DFT results

compound; space group; case; method; result; observed
ordered Si0.5Ge0.5O2; I-4m2; -; GW (G₀W₀@PBE); calculated electronic band gap 5.47 eV; -
In2Ga2P3As; R3m; -; RPBE; V/N 25.5 Å3/atom; -
demicheleite-(Br) (BiSBr); Pnma; +1.5% uniaxial strain along [010]; r2SCAN+D3(BJ); calculated electronic band gap 2.22 eV; unstrained BiSBr (SbSI type, Pnma): band gap 1.88 eV
Hf5Nb3; Pm; at 20 GPa; WC; DOS near E_F (about ±0.2 eV) 1.022 states/eV per atom; -